{"formula": "RhNi7", "sg": "Fm-3m", "xc": "r²SCAN", "electronic DOS in a window of about ±0.2 eV centered on the Fermi energy [states/eV per atom]": 1.201, "electron spin polarization in an energy window around E_F [%]": -74.15, "maximum spin magnetic moment on a single atom [Bohr magnetons]": 0.877}
{"formula": "TaNb2Si2", "sg": "P4/mbm", "case": "+1.6% biaxial strain parallel to (110)", "xc": "r²SCAN", "electronic DOS in a window of about ±0.2 eV centered on the Fermi energy [states/eV per atom]": 0.562, "E(ε) − E(0) [meV atom⁻¹]": 9.316, "average in-plane stress (tensile positive) [GPa]": 6.028}
{"formula": "Sr2Pd3Sb4", "sg": "P-4m2", "case": "lattice fixed to that of Sr2Ni3Sb4", "xc": "PBEsol", "electronic DOS in a window of about ±0.2 eV centered on the Fermi energy [states/eV per atom]": 0.337}
{"formula": "A15 Ta3Au", "sg": "Pm-3n", "case": "+1.2% uniaxial strain along [110]", "xc": "PBEsol", "electronic DOS in a window of about ±0.2 eV centered on the Fermi energy [states/eV per atom]": 1.456, "E(ε) − E(0) [meV atom⁻¹]": 0.777, "uniaxial stress σ (positive in tension) [GPa]": 1.572}
{"formula": "Pt2PbGe2", "sg": "P6_3/mmc", "xc": "r²SCAN", "electronic DOS in a window of about ±0.2 eV centered on the Fermi energy [states/eV per atom]": 0.358}
{"formula": "WCo5", "sg": "Cmmm", "xc": "TM", "electronic DOS in a window of about ±0.2 eV centered on the Fermi energy [states/eV per atom]": 1.035, "electron spin polarization in an energy window around E_F [%]": -42.23, "maximum spin magnetic moment on a single atom [Bohr magnetons]": 1.363}
{"formula": "Ta5W4Ru", "sg": "P4/mmm", "xc": "LDA (VWN)", "electronic DOS in a window of about ±0.2 eV centered on the Fermi energy [states/eV per atom]": 0.502}
{"formula": "Y4Sb3S", "sg": "Pmm2", "case": "+1.5% biaxial strain parallel to (100)", "xc": "HSE12s", "electronic DOS in a window of about ±0.2 eV centered on the Fermi energy [states/eV per atom]": 0.286}
{"formula": "CdMoN2", "sg": "P63mc", "case": "-1.5% uniaxial strain along [0001], other dimensions held", "xc": "PBEsol", "electronic DOS in a window of about ±0.2 eV centered on the Fermi energy [states/eV per atom]": 0.136, "E(ε) − E(0) [meV atom⁻¹]": 4.360, "uniaxial stress σ (positive in tension) [GPa]": -6.815}
{"formula": "BaPdP", "sg": "P6_3/mmc", "xc": "vdW-DF-cx", "electronic DOS in a window of about ±0.2 eV centered on the Fermi energy [states/eV per atom]": 0.680}
{"formula": "Ti3Co2Cu2", "sg": "I4/mmm", "xc": "WC", "remark": "doubtful: the run may have ended in a false, metastable or unconverged electronic or spin state", "electronic DOS in a window of about ±0.2 eV centered on the Fermi energy [states/eV per atom]": 0.886, "maximum spin magnetic moment on a single atom [Bohr magnetons]": 0.001}
{"formula": "NbCu", "sg": "P4/mmm", "xc": "r2SCAN-L", "electronic DOS in a window of about ±0.2 eV centered on the Fermi energy [states/eV per atom]": 0.917, "average v_F [10⁵ m/s]": 4.861}